Relaxed structures from a DFT study of Hf on Si's site next to interstitial O in Si3N4 (P63/m)

They can include metastable forms and reference structures, such as a clean host or a free molecule. Learned potentials proposed many of the starting structures, and made any amorphous part.

A periodic cell (HfN96OSi71, charge -2), relaxed in r2SCAN:
169
Lattice="0 -13.173 0 11.4081 -6.5865 0 -3.8027 6.5865 11.6245" pbc="T T T"
Si 10.046 -14.309 0.635
N 8.678 -15.4 0.713
N 5.212 -12.961 0.739
N 1.372 -11.194 0.737
N 8.992 -11.094 0.671
Si -0.216 -10.497 0.73
Si 7.386 -10.477 0.712
N 0.006 -8.78 0.686
N 4.807 -8.765 0.721
N 7.591 -8.768 0.709
Si 1.59 -8.095 0.729
Si 9.193 -8.123 0.709
Si 6.208 -7.747 0.719
N 1.425 -6.373 0.722
N 9.038 -6.405 0.702
N 5.171 -4.634 0.72
Si 3.594 -3.912 0.742
N 3.819 -2.198 0.718
N 1.027 -2.14 0.728
Si 5.409 -14.695 0.772
Si 2.45 -1.145 0.763
N 10.103 -13.196 1.89
Si 7.823 -16.002 2.138
Si 9.88 -11.53 2.098
N 7.579 -4.517 2.084
N 10.395 -17.621 2.169
N 6.315 -15.151 2.152
N 2.415 -13.364 2.191
Si 5.161 -11.981 2.179
Si 2.194 -11.659 2.198
N 3.779 -10.954 2.169
N 6.595 -10.987 2.165
Si 3.983 -9.245 2.178
N 10.021 -8.565 2.167
N 2.413 -8.53 2.186
N 6.169 -6.84 2.179
Si 9.003 -5.477 2.167
Si 1.396 -5.415 2.183
Si 5.98 -5.121 2.178
N 2.813 -4.442 2.18
N 0.061 -4.314 2.17
Si 0.236 -2.606 2.197
N 8.604 -15.799 3.633
Si 6.275 -14.221 3.633
Hf 9.636 -14.059 3.633
O 7.684 -13.413 3.633
N 5.155 -12.901 3.632
N 1.354 -11.217 3.642
N 9.088 -11.16 3.634
Si 7.432 -10.562 3.631
Si -0.237 -10.468 3.637
N -0.026 -8.792 3.633
N 4.804 -8.78 3.628
N 7.61 -8.825 3.629
Si 1.519 -8.108 3.635
Si 9.192 -8.134 3.633
Si 6.219 -7.792 3.622
N 1.365 -6.367 3.636
N 9.02 -6.41 3.633
N 5.176 -4.666 3.626
Si 3.621 -3.843 3.633
N 3.778 -2.216 3.64
N 0.977 -2.056 3.64
Si 2.515 -1.179 3.646
Si 5.16 -11.981 5.084
Si 2.194 -11.66 5.086
N 3.778 -10.955 5.094
N 6.595 -10.989 5.097
Si 3.982 -9.246 5.079
N 2.412 -8.53 5.085
N 6.168 -6.84 5.064
Si 9.003 -5.477 5.099
Si 1.396 -5.416 5.09
Si 5.98 -5.12 5.073
N 2.811 -4.441 5.086
N 0.061 -4.313 5.108
Si 7.823 -2.829 5.13
Si 0.237 -2.605 5.082
N -1.387 -1.978 5.1
N 6.315 -1.979 5.113
N 2.415 -0.192 5.103
N -1.013 2.139 5.105
Si -1.528 -4.943 5.171
N 7.579 -4.518 5.179
N -1.305 -6.61 5.377
N 5.21 -12.962 6.523
N 1.371 -11.199 6.549
Si -0.215 -10.497 6.545
Si 7.386 -10.479 6.55
N 4.806 -8.769 6.534
N 7.59 -8.769 6.545
Si 1.59 -8.095 6.544
Si 6.205 -7.75 6.518
N 5.17 -4.629 6.529
Si 3.593 -3.909 6.522
Si 5.409 -1.523 6.493
Si 2.451 -1.143 6.536
N 8.678 -15.4 6.554
N 8.994 -11.094 6.597
N 0.006 -8.78 6.58
Si 9.193 -8.123 6.554
Si -1.36 -7.723 6.633
N 1.425 -6.372 6.552
N 9.039 -6.404 6.564
N 3.818 -2.197 6.564
N 1.027 -2.136 6.553
Si 5.184 -12.027 7.981
N 3.802 -10.985 7.986
N 6.584 -11.001 7.997
Si 4.003 -9.271 7.984
N 2.427 -8.556 8
N 6.187 -6.788 7.955
Si 1.39 -5.428 7.996
Si -1.591 -5.055 8.025
Si 6.016 -5.061 7.97
N 0.006 -4.389 8.004
N 2.782 -4.398 7.988
N 7.611 -4.393 8.012
Si 0.22 -2.669 7.991
Si 7.83 -2.673 8.001
N -1.37 -1.975 8.005
N 6.245 -1.962 7.976
N 2.407 -0.2 8.001
Si -2.415 1.151 8
Si 2.209 1.519 7.992
N -1.014 2.17 8.006
N -1.432 -6.783 8.083
Si 7.394 -10.497 9.45
N 4.822 -8.774 9.425
N 7.601 -8.78 9.425
Si 6.215 -7.744 9.391
N 5.178 -4.602 9.417
Si 3.592 -3.905 9.434
N 1.024 -2.174 9.448
N 3.808 -2.192 9.448
Si -2.212 -1.521 9.449
Si 5.406 -1.525 9.427
Si 2.428 -1.152 9.445
N 5.217 0.2 9.435
N 1.377 1.974 9.447
N 0.004 -8.779 9.464
Si 1.598 -8.107 9.461
Si -1.381 -7.742 9.502
N 1.419 -6.381 9.451
N -2.427 -4.602 9.474
N -2.391 0.203 9.453
Si -0.209 2.679 9.454
N -2.777 4.404 9.466
N 6.168 -6.784 10.808
Si 5.188 -12.025 10.889
N 3.808 -10.981 10.874
N 6.589 -11.004 10.895
Si 4.024 -9.261 10.892
N 2.44 -8.549 10.913
N -1.396 -6.784 10.934
Si 1.384 -5.437 10.906
Si -1.592 -5.064 10.922
Si 6.012 -5.055 10.868
N 0.002 -4.393 10.898
N 2.782 -4.409 10.888
N 7.609 -4.393 10.903
Si 0.206 -2.677 10.894
Si 7.823 -2.674 10.915
N -1.374 -1.968 10.898
N 6.236 -1.976 10.883
N 2.39 -0.204 10.896
Si -2.414 1.158 10.904
Si 2.214 1.522 10.899
N -1.018 2.184 10.902
